Computed values

Our DFT code (PBE) run on gold (111) surface capped with Au3Ag (10000 Pa, 400 °C) finished: lowest exchange energy with the second layer = -0.19 eV, barrier of O + H = 0.77 eV, barrier of OH + H = 0.39 eV, log10 of the cleaning time in seconds = -0.12
VASP (RPBE) run on Pt/Os(0001) at 160 °C and 10000 Pa finished: lowest exchange energy with the second layer = 0.92 eV, barrier of O + H = 0.98 eV, barrier of OH + H = 0.69 eV, log10 of the cleaning time in seconds = -2.05
Our DFT code (PBE) run on Pt3Sn/Ru(0001) (ε = −1%, T = 200 °C) finished: lowest exchange energy with the second layer = 1.09 eV, M-CO stretch of atop CO = 476 cm⁻¹, C-O stretch of atop CO = 2061 cm⁻¹, desorption temperature = 190 K, CO coverage = 0.00 ML
VASP (RPBE) run on Pt/Ru(0001) at 200 °C finished: lowest exchange energy with the second layer = 0.61 eV, M-CO stretch of atop CO = 476 cm⁻¹, desorption temperature = 318 K, CO coverage = 0.14 ML
VASP (RPBE) run on Au3Pd on Pd-covered Re(0001) with an applied strain of +2% at 150 °C finished: lowest exchange energy with the second layer = 0.73 eV, CO adsorption energy = -0.731 eV, M-CO stretch of atop CO = 385 cm⁻¹, C-O stretch of atop CO = 2069 cm⁻¹
Our DFT code (PBE) run on gold (111) surface capped with Ag3Au (10000 Pa, 400 °C) finished: lowest exchange energy with the second layer = -0.26 eV, barrier of O + H = 0.62 eV, barrier of OH + H = 0.47 eV, log10 of the cleaning time in seconds = 0.05
VASP (RPBE) run on Cu3Pd/Ru(0001) (ε = +0.8%, T = 90 °C) finished: lowest exchange energy with the second layer = 1.42 eV, CO adsorption energy = -1.05 eV, M-CO stretch of atop CO = 409 cm⁻¹, C-O stretch of atop CO = 2056 cm⁻¹
RPBE run on Cu-covered Ni(111) strained by +1% at a temperature of 220 °C and a pressure of 100 Pa finished: lowest exchange energy with the second layer = 0.29 eV, barrier of O + H = 1.10 eV, barrier of OH + H = 1.01 eV
RPBE run on −1% strained Ir3Au/Ru(0001) surface at 10000 Pa and 100 °C finished: lowest exchange energy with the second layer = 0.19 eV, barrier of OH + H = 0.49 eV
VASP (RPBE) run on Cu/Ir(111) at 250 °C and 100 Pa finished: lowest exchange energy with the second layer = 0.69 eV, barrier of O + H = 1.05 eV, log10 of the cleaning time in seconds = -0.64
RPBE run on Pt/Ir(111), 250 °C, 10000 Pa finished: lowest exchange energy with the second layer = 0.62 eV, barrier of O + H = 0.84 eV, barrier of OH + H = 0.28 eV
Our DFT code (PBE) run on Pt3Au/Ir(111) (ε = +2%, T = 120 °C) finished: lowest exchange energy with the second layer = 0.79 eV, desorption temperature = 408 K, CO coverage = 0.49 ML
Our DFT code (PBE) run on Pd3Zn/Rh(111) (ε = −1%, T = 285 °C) finished: lowest exchange energy with the second layer = 0.41 eV, CO adsorption energy = -1.53 eV, M-CO stretch of atop CO = 435 cm⁻¹, C-O stretch of atop CO = 2056 cm⁻¹
VASP (RPBE) run on Rh3Au on Re-covered Ir(111) with an applied strain of −1.5% at 110 °C finished: lowest exchange energy with the second layer = 0.76 eV, M-CO stretch of atop CO = 431 cm⁻¹, C-O stretch of atop CO = 2027 cm⁻¹
VASP (RPBE) run on (0001) surface of osmium strained by +2% and held at 160 °C under a pressure of 100 Pa finished: lowest exchange energy with the second layer = 0.00 eV, barrier of O + H = 1.53 eV, barrier of OH + H = 1.01 eV, log10 of the cleaning time in seconds = 5.75
Our DFT code (PBE) run on Pd3Zn/Ag(111) (ε = +1.5%, T = 110 °C) finished: lowest exchange energy with the second layer = -0.31 eV, M-CO stretch of atop CO = 427 cm⁻¹, C-O stretch of atop CO = 2050 cm⁻¹
RPBE run on Pt3Au/Os(0001) at −1.5% strain, 105 °C, 10000 Pa finished: lowest exchange energy with the second layer = 1.69 eV, barrier of O + H = 0.80 eV, barrier of OH + H = 0.32 eV
VASP (RPBE) run on Ag3Pd/Pd/Re(0001), 150 °C finished: lowest exchange energy with the second layer = 0.75 eV, CO adsorption energy = -0.916 eV, M-CO stretch of atop CO = 412 cm⁻¹, C-O stretch of atop CO = 2041 cm⁻¹
VASP (RPBE) run on palladium (111) surface capped with Pd3Zn (100 Pa, 60 °C) finished: lowest exchange energy with the second layer = -0.27 eV, barrier of O + H = 1.25 eV, barrier of OH + H = 0.92 eV, log10 of the cleaning time in seconds = 4.17
VASP (RPBE) run on Cu3Pt on Re-covered Ru(0001) with an applied strain of −1.7% at 250 °C finished: lowest exchange energy with the second layer = 1.84 eV, CO adsorption energy = -1.59 eV, M-CO stretch of atop CO = 466 cm⁻¹, C-O stretch of atop CO = 2057 cm⁻¹
RPBE run on +2%-strained Pd/Pt(111) at 200 °C finished: lowest exchange energy with the second layer = -0.02 eV, CO adsorption energy = -1.55 eV
RPBE run on Pd(111) (ε = −2%, T = 300 °C) finished: lowest exchange energy with the second layer = 0.00 eV, CO adsorption energy = -1.58 eV
VASP (RPBE) run on Pt3Ag on Rh/Pt(111) finished: lowest exchange energy with the second layer = 0.40 eV, overpotential of oxygen reduction = 0.731 V, overpotential of hydrogen evolution = 0.12 V, dissolution potential = 1.14 V
RPBE run on osmium (0001) surface capped with Os3Au (1000 Pa, 275 °C) finished: lowest exchange energy with the second layer = 2.28 eV, barrier of O + H = 1.73 eV, barrier of OH + H = 1.03 eV